Simulation summary

DFT (r2SCAN) predicts that hexagonal Pt3LaB (P6/mmm, no. 191) has a cell length a of 5.451 Å, a lattice constant c of 6.833 Å, a mass per unit volume of 13.88 g cm⁻³, an avg. NN distance rNN of 2.426 Å, a minimum distance from Pt to its nearest neighbors of 2.229 Å and a longest center-to-vertex distance in the Pt coordination polyhedron of 2.229 Å.